Compound	System	Method	Remark	Added thermal resistivity at 300 K [m K/kW]
β-Si3N4	Na(Si) defect, defect charge -3, conc. 1E20 cm-3, w/o free-carrier scattering, directional avg.	HSE06 (partly with r2SCAN force constants) + T-matrix and Boltzmann transport	the same calculation in r2SCAN missed its lab check on dopants that give free carriers; the defect's scattering is probably a little low; this method makes the pure crystal's conductivity far too high	10